First-principles data

- P63/mmc Mg(0001) on R-3m RbLuO2(0001), fit 3: r²SCAN+rVV10 with HSE06 band edges (remark: this method failed a lab check: a barrier's change between two metals on one substrate) electron barrier 4.42 eV, hole barrier 0.745 eV
- Sn3Ni8Mn5 in Pm-3m, #221: r2SCAN magnetic moment 1.4 μB/atom
- Fm-3m Pt(111) on R-3m LiCoO2(0001): r²SCAN+rVV10 with HSE06 band edges (remark: this method failed a lab check: a barrier's change between two metals on one substrate) electron barrier 2.51 eV, hole barrier 1.75 eV
- orthorhombic indium(I) iodide (111) with a body-centered tetragonal indium(110) overlayer, lattice match 3: r²SCAN+rVV10 with HSE06 band edges (remark: this method failed a lab check: a barrier's change between two metals on one substrate) electron barrier 0.814 eV, hole barrier 0.602 eV